HSE06 predicts that As_{Ga} in hexagonal GaYO3 (P6_3cm) (1 in every 6 substituted) has a theoretical largest gap near EF of 3.193 eV and a theoretical E_LUMO − E_HOMO of 3.193 eV.